First-principles data

The reaction O-H* + Ru(EtCp)2 → O-Ru(EtCp)* + EtCpH (Ru(EtCp)2 = bis(ethylcyclopentadienyl)ruthenium) at a full inhibitor layer of bis(dimethylamino)dimethylsilane (bound by SiMe2(NMe2)2 + H* → SiC4H12N* + C2H7N; 2.1 per nm²), less one molecule per cell, on amorphous SiO2 with 4.1 OH per nm² (1.45 nm² cell, gas at 10 Pa) was studied in transition-state theory on optB88-vdW//r2SCAN+rVV10 (remark: not checked against measurements; one patch of a glass that a learned potential made; the reference layer relaxed to a lower form; the slab has a lower form; with estimated vibrations), where its log10 of the rate constant of desorption of the gaseous product in s⁻¹ (250 °C) equals 6.0 and its log10 of the reaction probability per collision (250 °C) equals -16.9.